DFT results

(-111) HfF4 surface, reaction Hf(acac)3* + F* → Hf vacancy + HfF(acac)3(g) at a top Hf atom (originally bonded to 6 F), surface area of 1.78 nm² per cell by HSE06-D3(BJ)//r2SCAN+rVV10 (remark: not checked against measurements; a state may be metastable) => energy change on desorption of the etch product 3.34 eV
(110) NiF2 surface, reaction Ni(py)2* + 2 F* → Ni vacancy + NiF2(py)2(g) (py = pyridine) at a top Ni atom (originally bonded to 5 F), surface area of 1.20 nm² per cell by RPBE//r2SCAN+rVV10 (remark: not checked against measurements; a state may be metastable; a structure isn't fully relaxed; another spin state is close in energy) => energy change on desorption of the etch product 1.35 eV
fluorinated monoclinic HfO2(-111) surface at a F coverage of 18.3 nm⁻², reaction Hf(NH2)3* + F* → Hf vacancy + HfF(NH2)3(g) at a top Hf atom (originally bonded to 6 F; already out on the surface, 6.3 Å from its lattice site), 1.31 nm² cell of a rebuilt version of the surface by HSE06-D3(BJ)//r2SCAN+rVV10 (remark: not checked against measurements; the surface has many rebuilt forms, and lower ones may exist; the surface is metastable, as it has a lower form) => energy change on desorption of the etch product 3.88 eV
6-fold site of α-AlF3(01-12), reaction AlH* + 2 F* → Al vacancy + AlHF2(g) at a top Al atom (originally bonded to 6 F), surface area of 1.92 nm² per cell by rev-vdW-DF2//r2SCAN+rVV10 (remark: not checked against measurements) => energy change on desorption of the etch product 4.52 eV
ScF3(100), fivefold site, reaction Sc(N2H4)2* + 3 F* → Sc vacancy + ScF3(N2H4)2(g) at a top Sc atom (originally bonded to 5 F), surface area of 1.62 nm² per cell by rev-vdW-DF2//r2SCAN+rVV10 (remark: not checked against measurements; a state may be metastable; includes a rearrangement of the surface; the vacancy's form may be peculiar to r2SCAN+rVV10) => energy change on desorption of the etch product 5.31 eV
CoCl2(10-14) carrying one additional CoCl2 formula unit, reaction Co(acac)2* → Co(acac)2(g) at the added Co atom (originally bonded to 4 Cl), surface area of 1.49 nm² per cell by HSE06-D3(BJ)//r2SCAN+rVV10 (remark: not checked against measurements; another spin state is close in energy) => energy change on desorption of the etch product 1.46 eV
(10-10) LaCl3 surface, reaction La(PEt3)* + 3 Cl* → La vacancy + LaCl3(PEt3)(g) at a top La atom (originally bonded to 8 Cl), surface area of 1.96 nm² per cell by rev-vdW-DF2//r2SCAN+rVV10 (remark: not checked against measurements) => energy change on desorption of the etch product 4.47 eV
fluorinated (110) face of rutile-phase SnO2 carrying 9.3 fluorine atoms per square nanometer, reaction Sn(C2H5)3* + F* → Sn vacancy + SnF(C2H5)3(g) at a top Sn atom (originally bonded to 5 O and 1 F), surface area of 1.29 nm² per cell by HSE06-D3(BJ)//r2SCAN+rVV10 (remark: not checked against measurements; a state may be metastable; sensitive to the slab's thickness) => energy change on desorption of the etch product 2.53 eV
glassy ZrF4, reaction ZrI3* + F* → Zr vacancy + ZrFI3(g) at a top Zr atom (originally bonded to 6 F), surface area of 1.39 nm² per cell by RPBE//r2SCAN+rVV10 (remark: not checked against measurements; one site of one small amorphous model) => energy change on desorption of the etch product -1.39 eV